When tin-site antimony (Sb_Sn) in α-tin monoxide [#129] (6.25% Sb) is calculated with r²SCAN+D3(BJ), the DOS within ~0.4 eV of E_F is 0.060 states/eV per atom.